Computed values

crystal	space group	system	method	remark	result
monoclinic HfO2	No. 14	V_O-V_O complex, 4-fold Hf-coordinated O site (mean distance 2.20 Å) and 4-fold Hf-coordinated O site (mean distance 2.20 Å), total magnetic moment 0 μB for q = -2 and 1 μB for q = -3	DD-r²SCAN	the spin is unsure; a lower electronic state was found; the host also self-traps holes; such values missed their lab check	vertical emission energy if radiative (hole capture at charge -3) 5.53 eV
AlN	-	Pt_Al, M_tot = 2 μ_B at q = +1, M_tot = 3 μ_B at q = 0	r2SCAN	such energies were too low in their lab check	vertical emission energy if radiative (electron capture at charge +1) 2.94 eV; vertical photoionization energy (electron release from charge 0) 4.38 eV; vertical emission energy if radiative (hole capture at charge 0) 0.52 eV; vertical photoionization energy (hole release from charge +1) 1.97 eV
zinc-blende GaP	F-43m	Ag on Ga's site, net spin 2 μB at charge 0 and 1 μB at charge -1	HISS	the spin is unsure; such values missed their lab check	vertical emission energy if radiative (electron capture at charge 0) 1.81 eV; vertical photoionization energy (electron release from charge -1) 2.12 eV; vertical emission energy if radiative (hole capture at charge -1) 0.42 eV; vertical photoionization energy (hole release from charge 0) 0.73 eV
rutile GeO2	P42/mnm	Y on Ge's site, net spin 2 μB at charge +1 and 1 μB at charge 0	HISS	such values missed their lab check	vertical emission energy if radiative (electron capture at charge +1) 2.72 eV; vertical photoionization energy (hole release from charge +1) 2.32 eV
MgO	Fm-3m	Cr on Mg's site, net spin 3 μB at charge +1 and 4 μB at charge 0	HSE06	such energies were too low in their lab check	vertical emission energy if radiative (electron capture at charge +1) 0.33 eV; vertical photoionization energy (electron release from charge 0) 3.71 eV; vertical emission energy if radiative (hole capture at charge 0) 2.83 eV; vertical photoionization energy (hole release from charge +1) 6.21 eV
α-quartz O2Si	No. 154	C_O-K_i complex, M_tot = 1 μ_B at q = 0, M_tot = 0 μ_B at q = -1	HSE06	such energies were too low in their lab check	vertical emission energy if radiative (electron capture at charge 0) 2.44 eV; vertical photoionization energy (electron release from charge -1) 4.80 eV; vertical emission energy if radiative (hole capture at charge -1) 3.02 eV; vertical photoionization energy (hole release from charge 0) 5.38 eV
cubic AsB	No. 216	Mn_B, M_tot = 3 μ_B at q = +1, M_tot = 4 μ_B at q = 0	r2SCAN	may be a broken-symmetry spin state; such energies were too low in their lab check	vertical emission energy if radiative (electron capture at charge +1) 1.27 eV; vertical photoionization energy (hole release from charge +1) 0.10 eV
4H-CSi	-	S_C-N_i complex, C(h) site, total magnetization 1 μ_B (q = 0) and 0 μ_B (q = -1), metastable structure at q = 0	DD-r²SCAN	one charge is never the lowest (negative U); such values missed their lab check	vertical emission energy if radiative (electron capture at charge 0) 1.16 eV; vertical photoionization energy (electron release from charge -1) 2.41 eV; vertical emission energy if radiative (hole capture at charge -1) 1.09 eV; vertical photoionization energy (hole release from charge 0) 2.34 eV